Calculated properties

Formula	Symmetry	Case	Method	Result
MgMo₂O₄	Fd-3m	u: 4.1, double counting: following, bands: pbesol, kelvin: 600	PBEsol+DMFT at 600 K with U = 4.1 eV, paramagnetic	band gap of the paramagnetic state from DMFT 0.7 eV; largest long-time local moment (z component, paramagnetic DMFT) 2.55 μ_B; largest equal-time local moment along one axis in DMFT 2.77 μ_B
W2As3	C2/m	-	DFT-r2SCAN	enthalpy of formation -0.10 eV atom⁻¹
FNZr	R-3m	-	DFT-r2SCAN	mass density 5.07 g/cm³; decomposition energy ΔEd (compound minus competing phases) 122 meV atom⁻¹; cohesive energy 6.50 eV atom⁻¹
BiS₂Sc₄	Cmcm	-	DFT-r2SCAN	mass density 5.15 g/cm³; decomposition energy ΔEd (compound minus competing phases) 9 meV atom⁻¹; cohesive energy 4.96 eV atom⁻¹; density of states at the Fermi level 0.38 per eV per atom